Calculated properties

dissociation of adsorbed C2H6 into adsorbed C2H5 and adsorbed H on the Si-terminated (021) surface of C49-TiSi2 (indexed with a < c < b)
functional: harmonic transition-state theory on r2SCAN+rVV10//rev-vdW-DF2
remark: the same calculation in rev-vdW-DF2 missed its lab check on barriers
log10 of the forward rate constant in s⁻¹ (200 °C): -2.8
log10 of the forward rate constant in s⁻¹ (300 °C): -0.3
log10 of the forward rate constant in s⁻¹ (400 °C): 1.4
log10 of the backward rate constant in s⁻¹ (300 °C, per site at unit coverages): -5.0
log10 of the reaction probability per collision from the gas (300 °C): -12.4

amorphous HfF4 model, ligand transfer F* + BCl3 → Cl* + BFCl2, which hands Cl to a top Hf atom (originally bonded to 6 F), 1.39 nm² cell
functional: HSE06-D3(BJ)//r2SCAN+rVV10
remark: r2SCAN+rVV10 missed its lab check on barriers; a ligand has nearly transferred in the adsorbed state; a lower path may exist; much of the barrier may be the way back from a partly reacted state; one site of one small amorphous model
activation barrier (from the adsorbed state): 0.15 eV

single Cl-for-O substitution in an amorphous oxide with cation composition In:Ga:Zn = 5:1:3, at an O site originally bonded to Zn at 1.99 Å, In at 2.08 Å, Zn at 2.12 Å, In at 2.19 Å, Fermi level at the conduction band minimum, against ½Cl2 and ½O2
functional: DFT (r2SCAN)
remark: a learned potential made the glass; not checked against measurements; one site in one model; may include the glass's own relaxation; in a larger cell the conduction band may take its electrons; includes a lasting rearrangement of the glass
formation energy (charge -1): 3.53 eV

WHO2Cl* on W(110)
functional: optB88-vdW//rev-vdW-DF2
remark: the same calculation in rev-vdW-DF2 missed its lab check; some starts fell apart, so it may be short-lived
formation energy (against W(s), HCl(g), H2O(g) and H2(g)): -4.08 eV

YAl3N4 (space group Cm), As_Y defect, an ordered alloy
functional: hybrid DFT (HSE06)
remark: a further charge may be stable
highest stable charge: 2 e
lowest stable charge: 0.00 e

decomposition of chemisorbed or physisorbed BBB to surface-bound B2 and B on Al/Ir-terminated IrAl(110)
functional: rev-vdW-DF2
B-B distance in the transition state (breaking bond): 2.28 Å
magnitude of the transition state's imaginary frequency (rigid slab): 178 cm-1
net Bader charge on the adsorbate in the transition state: -0.58 e
zero-point correction to the forward barrier: -0.04 eV

ferroelectric orthorhombic phase of ZrO2 with 12.5% Ge on cation sites, the dopants filling neighbouring cation layers perpendicular to [100] one after another, stress-free, Zr28Ge4O64 cell, uniform polarization reversal with oxygen crossing the cation planes, through Pbcm
functional: DFT-LDA
remark: the same calculation in r2SCAN+rVV10 missed its lab check; real films switch at far lower fields
intrinsic coercive field from the path's steepest slope (forward): 14.3 MV/cm
intrinsic coercive field from the path's steepest slope (backward): 14.0 MV/cm

asymmetric 68° grain boundary (6 1 -13)/(-6 5 -7) in D022 Al3Ti
functional: LAK + Landauer transport
remark: the same calculation in r2SCAN missed its lab check on pure metals' clean boundaries
specific resistance: 2.37 fΩ m²
mean electron reflection probability (incident from the (6 1 -13) grain): 56.3 %
mean electron reflection probability (incident from the (-6 5 -7) grain): 54.5 %
Landauer conductance per area: 0.2335 ×10¹⁵ S/m²

Si32C16O48H32 model of organosilicate glass (SiCOH) in which one bridge in four is CH2, reaction Si-O + HF → Si-F + H-O of one molecule with one Si-O bond, at one 1.63 Å bond picked as typical, with the attacked Si bonded to 4 O, and the leaving O to 2 Si at an angle of 144° to the bond
functional: r2SCAN+rVV10
remark: not checked against measurements; the glass is a bond-switching model
energy of the molecule beside the bond before it reacts (relative to the free gas and the empty glass): -0.51 eV

Sn(NMe2)4 adsorbed on a free monolayer of MoS2, with one top S in 16 missing, coverage 0.72 per nm², intact
functional: r2SCAN+rVV10
deformation energy of the surface: 0.00 eV
deformation energy of the adsorbate: 0.16 eV
interaction energy of the deformed adsorbate and surface: -0.94 eV
nonlocal dispersion term of the adsorption energy: -0.70 eV

bulk Ru (space group P63/mmc), etch reaction Ru(s) + 2 HCl(g) + 2 CO(g) → RuCl2(CO)2(g) + H2(g)
functional: r2SCAN+rVV10
overall reaction energy per atom removed: -0.83 eV

amorphous In-Zn-O with In:Zn = 1:2, In atom (neighbours O at 2.08, 2.09, 2.17, 2.23 and 2.28 Å; nearest metal Zn at 3.08 Å; 2.8 Å from the defect) at interstitial H (charge 0; as H on metal; nearest metals Zn at 1.7 Å, Zn at 1.8 Å, In at 2.8 Å, Zn at 2.9 Å and Zn at 3.3 Å)
functional: DFT (r2SCAN)
remark: a learned potential made the glass; the structure isn't a minimum in HSE06; this form is never the stable one in HSE06
net s spin on the atom (in its PAW sphere): -0.001 electrons
net p spin on the atom (in its PAW sphere): -0.002 electrons
net d spin on the atom (in its PAW sphere): -0.001 electrons

gaseous Ru(O2CH)3⁻, singlet, anion of: tris(formato)ruthenium
functional: ωB97X-D3(BJ)
Hirshfeld charge on the Ru atom: 0.38 e
Hirshfeld charge on each formato ligand: -0.46 e

the gas-phase ion-pair formation e⁻ + GeMe3(OCH2CF3) → GeMe3⁺ + OCH2CF3⁻ + e⁻
functional: r2SCAN-D4//ωB97X-D3(BJ)
remark: not checked against measurements
thermochemical threshold energy at 0 K: 7.93 eV

amorphous Al2O3 with 7.2 OH per nm², MoO2Br2 adsorbed on a full inhibitor layer of acetic acid (bound by AcOH + OH* → C2H3O2* + H2O; 5.4 per nm²), 1.11 nm² cell
functional: ωB97M-V//r2SCAN+rVV10
remark: not checked against measurements; one patch of a glass that a learned potential made; the reference layer relaxed to a lower form; the slab has a lower form
molecular adsorption energy (negative if bound): -1.04 eV

SnF4(001), top Sn atom (originally bonded to 6 F) carrying 1 Cl (the surface has 1 F fewer), 1.65 nm² cell
functional: r2SCAN+rVV10
Bader charge of the Sn atom: 2.70 e
outward displacement of the Sn atom: 0.08 Å
length of the Sn atom's shortest bond to the surface: 2.05 Å
number of the Sn atom's remaining bonds to the surface: 4